Simulation summary

DD-PBE0 on r2SCAN+rVV10 geometries gives a rutile TiO2/ZrO2 (100) superlattice (2 and 1 cation planes in turn, stress-free, space group Pnn2) (remark: not checked against measurements; the rutile cell can't hold a distortion that may lower it) a calculated Eg of 3.59 eV. r2SCAN+rVV10 predicts that polar orthorhombic (Pca21) ZrO2 with Y on 6.25% of the cation sites and Ta on 6.25% of the cation sites ((001) film at -2% biaxial strain, one quasi-random Zr28Y2Ta2O64 cell) (remark: not checked against measurements) has a calculated Eg (counting any defect levels) of 4.16 eV. HSE06 on r2SCAN+rVV10 geometries gives P42/nmc-phase ZrO2 whose cation sites are 6.25% Sc and whose O sites are 1.56% vacant, the vacancies compensating the dopant (film constrained in plane to the (111) net of the polar phase, biaxially strained by -1%, own lowest-energy orientation, alloy modeled by one Zr30Sc2O63 SQS) (remark: not checked against measurements) a calculated Eg (counting any defect levels) of 5.58 eV. HSE06 on r2SCAN+rVV10 geometries predicts that tetragonal (P42/nmc) HfO2 with Pb on 9.38% of the cation sites and compensating vacancies on 4.69% of the O sites (stress-free, one quasi-random Hf29Pb3O61 cell) (remark: not checked against measurements; the tetragonal cell is distorted, and is tetragonal only on average) has a calculated Eg (counting any defect levels) of 4.33 eV. HSE06 on r2SCAN+rVV10 geometries gives the polar Pca2₁ phase of Hf0.5Zr0.5O2 with 6.25 cat.% Ti (ε = -1% (biaxial), (001) film, Hf15Zr15Ti2O64 SQS supercell, uniform P reversal, oxygen moving across the cation planes via a Pbcm structure) a calculated Eg (at the transition state) of 4.79 eV. HSE06 on r2SCAN+rVV10 geometries predicts that rutile-structured TiO2 with 1 lead substituted for titanium and 1 missing oxygen atom per 12 formula units (lowest-energy configuration found, zero stress, space group Pm) (remark: not checked against measurements; the rutile cell is partly reconstructed; the rutile cell can't hold a distortion that may lower it) has a calculated Eg of 3.34 eV. DFT-r2SCAN gives antipolar orthorhombic (Pbca) ZrO2 with Ba on 3.12% of the cation sites and compensating vacancies on 1.56% of the O sites (clamped to the polar phase's (111) plane at -2% biaxial strain, in its own lowest orientation, one quasi-random Zr31BaO63 cell) (remark: not checked against measurements) a calculated Eg (counting any defect levels) of 4.23 eV. DFT-PBEsol predicts that w-AlN:(Be,O) with Be substituting 4.17% of cations and O substituting 4.17% of anions (fully relaxed, single Al46Be2N46O2 SQS) (remark: the same calculation in HSE06 missed its lab check) has a calculated Eg (counting any defect levels) of 4.05 eV. HSE06 on r2SCAN+rVV10 geometries gives Gd,Ta-codoped polar orthorhombic HfO2 (Pca2₁) with 12.5% Gd and 12.5% Ta on the cation sites (zero pressure, single Hf24Gd4Ta4O64 SQS realization, uniform (no nucleation or domain walls) switching through the tetragonal phase) (remark: 4f levels left out) a calculated Eg (at the transition state) of 5.46 eV. DFT-HSE06 gives polar orthorhombic (Pca21) ZrO2 with Y on 12.5% of the cation sites, Ti on 6.25% of the cation sites and compensating vacancies on 3.12% of the O sites (stress-free, one quasi-random Zr26Y4Ti2O62 cell) (remark: not checked against measurements; the polar phase is strongly distorted) a calculated Eg (counting any defect levels) of 4.67 eV. DFT-HSE06 predicts that Li and Zr co-doped wurtzite GaN (12.5% and 25% of cation sites, respectively) (fully relaxed, single Ga30Zr12Li6N48 SQS) (remark: this method missed its lab check) has a calculated Eg (counting any defect levels) of 2.77 eV. DFT-PBEsol predicts that antipolar orthorhombic (Pbca) HfO2 with Si on 12.5% of the cation sites, with the dopants filling adjacent cation planes in turn, normal to the polar phase's c axis (Hf28Si4O64 cell at its equilibrium lattice parameters) (remark: not checked against measurements) has a calculated Eg (counting any defect levels) of 3.91 eV. DFT-r2SCAN gives Dy-substituted Pbca ZrO2 (antipolar orthorhombic), Dy/(all cations) = 18.8%, compensating O vacancy site fraction = 4.69% (fully relaxed, single Zr26Dy6O61 SQS) (remark: not checked against measurements; the antipolar phase is strongly distorted; a more distorted form of the stress-free antipolar phase is lower; 4f levels left out) a calculated Eg (counting any defect levels) of 3.94 eV. DFT-r2SCAN predicts that Ca+Ti co-substituted rocksalt AlN (cation-site fractions: 12.5% Ca, 12.5% Ti) (fully relaxed, single Al36Ca6Ti6N48 SQS) (remark: the same calculation in HSE06 missed its lab check) has a calculated Eg (counting any defect levels) of 1.20 eV. DFT-HSE06 gives monoclinic (P21/c) ZrO2 with Y on 12.5% of the cation sites and compensating vacancies on 3.12% of the O sites, with the dopants clustered on neighbouring sites (Zr28Y4O62 cell at its equilibrium lattice parameters) (remark: not checked against measurements) a calculated Eg (counting any defect levels) of 5.21 eV. HSE06 on r2SCAN+rVV10 geometries predicts that wurtzite GaN with Y on 8.33% of the cation sites ((0001) film at +1% biaxial strain, one quasi-random Ga44Y4N48 cell, uniform polarization reversal through the layered hexagonal structure) has a calculated Eg (at the transition state) of 2.91 eV. r2SCAN+rVV10 predicts that Sr and Sn co-doped wurtzite GaN (25% and 25% of cation sites, respectively) (zero external stress, single Ga24Sr12Sn12N48 SQS cell, lowest-lying free (unconstrained) switching path found, 48-f.u. cell) (remark: a structure has almost no gap, so the k-mesh may be too coarse) has a calculated Eg (at the transition state) of 0.44 eV. DFT (LDA) predicts that zincblende Al0.67Sc0.33N with 4.17% of the cations replaced by Ca and 4.17% of the anions by O (fully relaxed, single Al30Sc16Ca2N46O2 SQS) (remark: the same calculation in HSE06 missed its lab check) has a calculated Eg (counting any defect levels) of 2.30 eV. DD-PBE0 on r2SCAN+rVV10 geometries gives perovskite-type BaTiO3 co-doped on the Ti sublattice with 1 Sc and 1 Ta per 8 formula units (lowest-energy configuration found, relaxed to zero stress, space group Cm) (remark: not checked against measurements) a calculated Eg of 3.65 eV. HSE06 on r2SCAN+rVV10 geometries predicts that monoclinic (P21/c) HfO2 with La on 18.8% of the cation sites and compensating vacancies on 4.69% of the O sites (stress-free, one quasi-random Hf26La6O61 cell) (remark: not checked against measurements) has a calculated Eg (counting any defect levels) of 5.50 eV. HSE06 on r2SCAN+rVV10 geometries predicts that P42/nmc-phase Hf0.5Zr0.5O2 whose cation sites are 6.25% La and whose O sites are 1.56% vacant, the vacancies compensating the dopant (film constrained in plane to the (111) net of the polar phase, biaxially strained by -3%, own lowest-energy orientation, alloy modeled by one Hf15Zr15La2O63 SQS) (remark: not checked against measurements; the tetragonal cell is distorted, and is tetragonal only on average) has a calculated Eg (counting any defect levels) of 5.51 eV. DFT-r2SCAN predicts that monoclinic (P21/c) ZrO2 with Ti on 12.5% of the cation sites (clamped to the polar phase's (111) plane at 0% biaxial strain, in its own lowest orientation, one quasi-random Zr28Ti4O64 cell) (remark: not checked against measurements; the monoclinic phase is strongly distorted) has a calculated Eg (counting any defect levels) of 3.56 eV. DD-PBE0 on r2SCAN+rVV10 geometries gives rutile-structured TiO2 with 2 yttrium substituted for titanium and 1 missing oxygen atom per 8 formula units (epitaxial (110) film at 0% biaxial strain, lowest in energy of the configurations tested, Imm2) (remark: not checked against measurements; for one orientation of the dopants) a calculated Eg of 4.26 eV. HSE06 on r2SCAN+rVV10 geometries predicts that polar orthorhombic (Pca21) ZrO2 with Gd on 6.25% of the cation sites, Ge on 3.12% of the cation sites and compensating vacancies on 1.56% of the O sites (stress-free, one quasi-random Zr29Gd2GeO63 cell, uniform polarization reversal with the polar and spacer layers swapping roles) (remark: 4f levels left out) has a calculated Eg (at the transition state) of 5.24 eV.